Simulation summary

We ran ωB97M-V/SMD//B3LYP-D4 with no outer waters on [MoO₂(C₆H₅O₃)(OH)(H₂O)](aq) (distorted octahedral, singlet, ligand bound by 1 carbonyl O and 1 phenolic O; ligand, in any protonation state: maltolate) and found that its IAO net charge q(Mo) is 1.87 e, its intrinsic atomic orbital charge on the maltolate ligand is -0.33 e, its mean intrinsic atomic orbital (IAO) charge per oxo group is -0.62 e, its OH ligand charge (IAO) is -0.39 e, its net IAO charge on the coordinated water molecule is 0.10 e and its net atomic charge of the most positive H from IAO population analysis is 0.426 e.
When the MoF₂(OH)₄²⁻ ion in water solution (octahedral structure, 2S + 1 = 3) is calculated with ωB97M-V/SMD//B3LYP-D4 with no outer waters, the IAO net charge q(Mo) is 1.74 e, the average F ligand charge (IAO) is -0.71 e, the average IAO charge per hydroxide ligand is -0.58 e, the net atomic charge of the most positive H from IAO population analysis is 0.380 e and the Mo spin population is 1.84.
When the MoCl(OH)₅²⁻ ion in water solution (octahedral structure, 2S + 1 = 3) is calculated with ωB97M-V/SMD//B3LYP-D4 with no outer waters, the IAO net charge q(Mo) is 1.62 e, the intrinsic atomic orbital (IAO) partial charge of the Cl ligand is -0.68 e, the average IAO charge per hydroxide ligand is -0.59 e, the net atomic charge of the most positive H from IAO population analysis is 0.373 e and the Mo spin population is 1.87.
We ran ωB97M-V/SMD//B3LYP-D4 with no outer waters on the aqueous species MoCl₂(OH)₃(H₂O)⁻ (distorted octahedral, triplet) and found that its IAO net charge q(Mo) is 1.52 e, its average Cl ligand charge (IAO) is -0.62 e, its average IAO charge per hydroxide ligand is -0.47 e, its net IAO charge on the coordinated water molecule is 0.13 e, its net atomic charge of the most positive H from IAO population analysis is 0.428 e and its Mo spin population is 1.88.
When aqueous [MoO(NH3)(OH)3(H2O)] (distorted octahedral, doublet) is calculated with ωB97M-V/SMD//B3LYP-D4 with no outer waters, the IAO net charge q(Mo) is 1.78 e, the intrinsic atomic orbital charge on the ammonia ligand is 0.25 e, the IAO charge q(O) of the oxo group is -0.61 e, the average IAO charge per hydroxide ligand is -0.50 e, the net IAO charge on the coordinated water molecule is 0.09 e and the net atomic charge of the most positive H from IAO population analysis is 0.423 e.
When [MoF₂(OH)(H₂O)₃](aq) (octahedral, S = 3/2) is calculated with ωB97M-V/SMD//B3LYP-D4 with no outer waters, the IAO net charge q(Mo) is 1.50 e, the average F ligand charge (IAO) is -0.69 e, the IAO group charge averaged over the water ligands is 0.16 e, the OH ligand charge (IAO) is -0.61 e, the net atomic charge of the most positive H from IAO population analysis is 0.439 e and the Mo spin population is 2.78.